Computed values

1. W(CH3)Cl4 adsorbate on W(110): rev-vdW-DF2 minimum W-W bond length between adsorbate and surface 2.62 Å, d_min(Cl–W), adsorbate Cl to surface W 2.46 Å, r(W–C) within the adsorbate 2.21 Å, r(C–H) within the adsorbate 1.10 Å, longest W–Cl bond in the adsorbed species 2.64 Å